First-principles data

r2SCAN+SOC gives La2AgAuIn2Ga4 [C2] (-0.8% biaxial strain in the (001) plane) a density of states within about 0.2 eV of the Fermi level of 0.292 states/eV per atom.